Task: estimate the hybrid DFT (HSE06) result for Sr$_3$Sn$_5$ in Cmcm (r2SCAN structure, axes b < a < c).
Answer: mean Fermi velocity 5.48 ×10⁵ m/s

Task: estimate the hybrid DFT (HSE06) result for Y5Ir2 in C2/c (r2SCAN structure, axes b < c < a).
Answer: mean Fermi velocity 2.47 ×10⁵ m/s

Task: estimate the DFT-PBEsol result for Chevrel-phase TlMo$_6$Se$_8$ (r2SCAN structure).
Answer: mean Fermi velocity 1.56 ×10⁵ m/s

Task: estimate the LAK result for A15 Nb$_3$Al in Pm-3n (r2SCAN structure) (remark: the lattice has imaginary phonons at 295 K in one or more functionals).
Answer: mean Fermi velocity 2.98 ×10⁵ m/s

Q: What does DFT-PBEsol give for CaGa in Cmcm (r2SCAN structure, axes a < c < b) (remark: the lattice has imaginary phonons at 295 K in one or more functionals)?
A: The mean Fermi velocity is 5.91 ×10⁵ m/s.

Q: What does r2SCAN with spin–orbit coupling give for filled skutterudite LaOs$_4$P$_{12}$ (r2SCAN structure)?
A: The mean Fermi velocity is 2.39 ×10⁵ m/s.

Q: What does r2SCAN with spin–orbit coupling give for YAlGe in Cmcm (r2SCAN structure, axes a < c < b)?
A: The mean Fermi velocity is 7.50 ×10⁵ m/s.

Task: estimate the DFT (r2SCAN) result for WCoP in Pnma (r2SCAN structure, axes b < a < c).
Answer: mean Fermi velocity 3.08 ×10⁵ m/s

Q: What does DFT-PBEsol give for B19 AuCd in Pmma (r2SCAN structure, axes b < a < c)?
A: The mean Fermi velocity is 14.4 ×10⁵ m/s.

Task: estimate the DFT-PBEsol result for Ta$_2$PdSe$_6$ in C2/m (r2SCAN structure, axes b < c < a) (remark: without dispersion, so weakly bound layers or chains may lie too far apart).
Answer: mean Fermi velocity 4.12 ×10⁵ m/s

Task: estimate the hybrid DFT (HSE06) result for CaNi2Zn3 in P6/mmm (r2SCAN structure).
Answer: mean Fermi velocity 6.89 ×10⁵ m/s

Task: estimate the LAK result for LaIrIn$_5$ in P4/mmm (r2SCAN structure).
Answer: mean Fermi velocity 8.34 ×10⁵ m/s

Task: estimate the DFT (r2SCAN) result for Nb5Te4 in I4/m (r2SCAN structure).
Answer: mean Fermi velocity 3.75 ×10⁵ m/s

Q: What does r2SCAN with spin–orbit coupling give for Lu$_3$Ni$_6$Si$_2$ in Im-3m (r2SCAN structure)?
A: The mean Fermi velocity is 2.26 ×10⁵ m/s.

Task: estimate the DFT (r2SCAN) result for Ca2Pd3Sb4 in I4/mmm (r2SCAN structure).
Answer: mean Fermi velocity 6.01 ×10⁵ m/s

Task: estimate the DFT (r2SCAN) result for Nb$_3$Ga$_2$ in P4/mbm (r2SCAN structure).
Answer: mean Fermi velocity 5.04 ×10⁵ m/s

Task: estimate the LAK result for HfVP in Pnma (r2SCAN structure, axes b < a < c).
Answer: mean Fermi velocity 3.71 ×10⁵ m/s

Task: estimate the r2SCAN with spin–orbit coupling result for LiRh$_2$Ge in Fm-3m (r2SCAN structure).
Answer: mean Fermi velocity 8.86 ×10⁵ m/s

Task: estimate the r2SCAN with spin–orbit coupling result for Y3GaC in Pm-3m (r2SCAN structure) (remark: its Fermi surface is small, so slight doping could change this greatly).
Answer: mean Fermi velocity 2.50 ×10⁵ m/s

Q: What does hybrid DFT (HSE06) give for YRh3 in P63/mmc (r2SCAN structure)?
A: The mean Fermi velocity is 5.28 ×10⁵ m/s.

Q: What does hybrid DFT (HSE06) give for YNiB$_4$ in I4/mmm (r2SCAN structure)?
A: The mean Fermi velocity is 4.38 ×10⁵ m/s.

Task: estimate the DFT (r2SCAN) result for SrNi12B6 in R-3m (r2SCAN structure).
Answer: mean Fermi velocity 3.07 ×10⁵ m/s

Q: What does DFT (r2SCAN) give for SrNiSn$_3$ in I4mm (r2SCAN structure)?
A: The mean Fermi velocity is 7.36 ×10⁵ m/s.

Task: estimate the DFT (r2SCAN) result for NiAs-type PtBi in P63/mmc (r2SCAN structure).
Answer: mean Fermi velocity 10.5 ×10⁵ m/s